| Compound | System | Theory | Remark | Electric quadrupole coupling constant C_Q of the O-17 nucleus [MHz] | EFG tensor asymmetry |
|---|---|---|---|---|---|
| amorphous InGaZnO_x (In/Ga/Zn molar ratio 1/4/1) | O atom (bonded to 1 In, 2 Ga and 1 Zn; 2.37 Å from the defect) at an O vacancy (charge +2; the missing O was bonded to 1 In, 2 Ga and 1 Zn; nearest metals Ga at 1.9 Å, Zn at 2.2 Å, In at 2.3 Å, Ga at 2.4 Å and Ga at 3.5 Å) | DFT-r2SCAN | such values missed their lab check; a learned potential made the glass; includes a lasting rearrangement of the glass | 3.11 | 0.67 |